* substrate-free ZrO<sub>2</sub> film 6 cation layers thick, cut parallel to the (001) plane of the non-polar Pbcn crystal, Miller indices referred to a 5.0 × 5.6 × 5.2 Å cell, clean surface: r2SCAN on r2SCAN+rVV10 geometries (remark: not checked against measurements; the Pbcn crystal isn't quite a minimum; the film left that phase as it relaxed, and what it became depends on the search) surface excess energy per unit area relative to the parent crystal, averaged over both sides 1.539 J/m², energy above the bulk monoclinic (P21/c) polymorph 577.9 meV per cation, size of the vacuum-level shift from one face to the other 0.00 eV
* polar o-phase (Pca21) Hf<sub>0.5</sub>Zr<sub>0.5</sub>O<sub>2</sub> (011) film with 8 layers of metal ions and vacuum on both sides, c-axis polarization, alternating hafnium and zirconium planes, HF uptake of 3 per 37 Å² per side: PBEsol on r2SCAN+rVV10 geometries (remark: not checked against measurements; includes the effect of the field from its faces' net charge) slab energy in excess of the bulk crystal and free HF at 0 K, divided by the total area of both surfaces -0.724 J/m², ΔE vs. bulk m-phase (P21/c) and free HF at 0 K -156.4 meV per cation
* T-phase (P42/nmc) HfO<sub>2</sub> (001) film with 2 layers of metal ions and vacuum on both sides, hkl in the 3.6 × 3.6 × 5.2 Å cell setting, O → 2 F substitution at a coverage of 2 per 25 Å² on each surface: r2SCAN+rVV10 (remark: not checked against measurements; the film left that phase as it relaxed, and what it became depends on the search) excess energy normalised to surface area, averaged over both sides, taking the crystal and free HF and H<sub>2</sub>O at 0 K as zero -1.434 J/m², energy measured from bulk monoclinic (P21/c) and reservoirs of free HF and H<sub>2</sub>O at 0 K -1010.0 meV per cation, size of the vacuum-level shift from one face to the other 0.00 eV
* unsupported w-AlN(0001) film (P6_3mc, 6 cation layers), clean surface: r2SCAN+rVV10 (remark: not checked against measurements; unsure, as the film's gap is nearly or fully closed in r2SCAN+rVV10; includes the effect of the field from its faces' net charge; it may have no barrier to the lower form; only metastable) surface excess energy per unit area relative to the parent crystal, averaged over both sides 4.002 J/m², total energy with respect to the bulk wurtzite structure (space group P63mc) 693.8 meV per cation, relative energy (vs. this slab's lowest-energy structure found) 120 meV per cation